[r2SCAN on r2SCAN+rVV10 geometries] fluorinated hexagonal La2O3(0001), with 15.0 F per nm² (remark: one of several forms of this termination; the surface is metastable, as it has a lower form): high-frequency dielectric constant along the surface normal at the centre of a thin slab = 4.2
[r²SCAN] amorphous oxide of indium, gallium and zinc, metal atomic ratio 3:1:2 (remark: a learned potential made the glass): high-frequency relative permittivity (ε∞) = 4.28, density = 6.19 g/cm³
[r2SCAN on r2SCAN+rVV10 geometries] (0001) face of GaN with three quarters of its outermost gallium atoms bound to NH₂ and the remainder to NH₃ (remark: the slab has an unscreened polarization field): high-frequency dielectric constant along the surface normal at the centre of a thin slab = 5.4
[r2SCAN on r2SCAN+rVV10 geometries] GaAs(100)-(2×2), ending in As-S pairs: high-frequency dielectric constant along the surface normal at the centre of a thin slab = 11.8
[r2SCAN on r2SCAN+rVV10 geometries] Ge(100)-(2×1), with one OH and one H on each dimer, and every OH on the same side of the row: high-frequency dielectric constant along the surface normal at the centre of a thin slab = 13.7
[r2SCAN on r2SCAN+rVV10 geometries] Cl-terminated Si(100)-(2×1) (one Cl per dimer atom): high-frequency dielectric constant along the surface normal at the centre of a thin slab = 11.3
[DD-PBE0] amorphous In-Sn oxide (In:Sn = 1:1) (remark: a learned potential made the glass; not checked against measurements): high-frequency relative permittivity (ε∞) = 3.97
[DD-PBE0] amorphous In-Nb-O (In:Nb = 5:1) (remark: a learned potential made the glass; not checked against measurements): high-frequency relative permittivity (ε∞) = 4.14
[DD-PBE0] amorphous Ga2O3 (remark: a learned potential made the glass): high-frequency relative permittivity (ε∞) = 3.26
[r2SCAN on r2SCAN+rVV10 geometries] bare non-crystalline HfO₂ (remark: one small patch, and a learned potential made the glass): high-frequency dielectric constant along the surface normal at the centre of a thin slab = 4.4
[r2SCAN on r2SCAN+rVV10 geometries] clean α-Al₂O₃(1-102) surface: high-frequency dielectric constant along the surface normal at the centre of a thin slab = 3.1
[r2SCAN on r2SCAN+rVV10 geometries] (0001) face of AlN with three quarters of its outermost aluminum atoms bound to NH₂ and the remainder to NH₃ (remark: the slab has an unscreened polarization field): high-frequency dielectric constant along the surface normal at the centre of a thin slab = 4.3
[r2SCAN on r2SCAN+rVV10 geometries] amorphous Si2N2O with 1.7 NH2, 3.4 OH and 3.4 NH per nm² (remark: one small patch, and a learned potential made the glass; the surface is metastable, as it has a lower form): high-frequency dielectric constant along the surface normal at the centre of a thin slab = 3.4
[r2SCAN on r2SCAN+rVV10 geometries] hydroxylated bixbyite In2O3(111), with 3.4 bridging OH per nm²: high-frequency dielectric constant along the surface normal at the centre of a thin slab = 4.3
[DD-PBE0] amorphous In-Sb-O (In:Sb = 5:1) (remark: a learned potential made the glass; not checked against measurements): high-frequency relative permittivity (ε∞) = 4.00
[DD-PBE0] amorphous In-Y-O (In:Y = 5:1) (remark: a learned potential made the glass; not checked against measurements): high-frequency relative permittivity (ε∞) = 4.03
[r2SCAN on r2SCAN+rVV10 geometries] clean rutile GeO₂(110): high-frequency dielectric constant along the surface normal at the centre of a thin slab = 3.9
[DD-PBE0] amorphous In-Zn oxide (In:Zn = 5:1) (remark: a learned potential made the glass): high-frequency relative permittivity (ε∞) = 4.09
[r²SCAN] amorphous In-Zn-O (In:Zn = 1:3) (remark: a learned potential made the glass): high-frequency relative permittivity (ε∞) = 4.53, density = 6.03 g/cm³